| formula | case | theory | remark | result |
|---|---|---|---|---|
| adsorbate-free Si(001)-(2×1) | reaction PH3(g) → PH2* + H* (dissociative adsorption) at facing atoms of two dimer rows (bare Si and bare Si), surface supercell of 2.36 nm² | r²SCAN+rVV10 | not checked against measurements | reactant adsorption energy (negative if bound) -1.30 eV |
| α-cristobalite SiO2(101) with 4.9 single silanols per nm² | etch step (*O)3SiF + H2O(g) → (*O)2SiF(OH) + *OH (H2O breaking the Si-O back bond), 1.63 nm² cell | HSE06-D3(BJ)//r²SCAN+rVV10 | not checked against measurements | reactant adsorption energy before reaction (negative means binding) -0.66 eV; reaction energy relative to the separated reactants 0.54 eV; reaction energy relative to the separated reactants, at the most favorable site found -0.07 eV |